Computed values

Compound & Case & Functional & Remark & Result \\
\hline
Si(100)-(2×1) with 0.5 ML OH and 0.5 ML H (one of each on every dimer, OH all on one side of the row) & band of the symmetric Mo-O stretch of O bonded to Mo and Si (mixed with the Si-O stretch of O bonded to Mo and Si; one mode per cell) at the reacting site after the step O-H* + O-MoO2Cl* → (O)2MoO2* + HCl (earlier: MoO2Cl2 binds at O-H and loses Cl as HCl), cell covering 1.2 square nanometres & GGA-PBEsol & the product may have lower forms & average interatomic distance in the bonds that stretch 1.885 angstrom \\
O-site-doped In2O3 (Ia-3) with [Br]/([Br] + [O]) = 2.08% (9.5×10²⁰ cm⁻³) & periodic charge-neutral doping, pristine r2SCAN lattice constants, SOC not included & HSE06 on r2SCAN geometries & not checked against measurements & change in VBM energy due to doping, with the host atom cores as reference -0.031 eV; retained spectral weight at the valence band maximum (VBM) 96 %; Br character of the VBM 2.0 %; CBM energy of the doped crystal relative to the pristine CBM, after alignment at the host cores -0.106 eV; conduction-band-edge spectral weight after doping 98 %; Br contribution to the conduction band minimum 1.0 % \\
the second transition state in the aqueous oxidation of the Si-Ge bond of SiH2(GeH3)-GeH3 (a cluster model of SiGe) by HO2⁻ & 2 further explicit waters, etchant at 1 mol/L, multistep oxidation; at this point: Ge-O forms, Si-Ge breaks, O-O breaks and H transfer & B3LYP-D4/C-PCM & - & length of the Si–Ge bond to the leaving group 2.573 angstrom; imag. freq. (abs. value) 388 1/cm \\
p(2×1)-O/Mo(110) with O at 0.5 ML in 3-fold hollow sites & one impact of a neutral 35 eV Ar atom, vertical incidence, aimed 0.1 Å from the highest Mo, line passing 1.77 Å from an O at z = +1.1 Å and 1.78 Å from an O at z = +1.1 Å (z up from the top), slab 0 K & r2SCAN molecular dynamics & one trajectory, not a mean & Ar projectile depth at deepest penetration (from the topmost host atom, positive downward) -1.34 angstrom; minimum over time of the distance from the projectile to the nearest Mo atom 1.48 angstrom; minimum over time of the distance from the projectile to the nearest O atom 2.00 angstrom; highest single-atom molybdenum recoil energy in the target 18.48 eV; highest single-atom oxygen recoil energy in the target 1.15 eV \\